DFT results

According to HSE06, PbGe₃ in P4̄m2 (remark: doubtful: it includes the strain energy of another functional's geometry) has a formation enthalpy of 0.2 eV per atom.
At the HSE06 level, SnPbLi₂ in F4̄3m shows a formation enthalpy of -0.2 eV per atom.
According to SevenNet-0 (machine-learned potential), SrGeCl₆ in Fm3̄m has a formation enthalpy of -1.4 eV per atom.
At the rev-vdW-DF2 level, TaW6Co in P4/mmm (remark: doubtful: it includes the strain energy of another functional's geometry) shows a formation enthalpy of 0.1 eV per atom.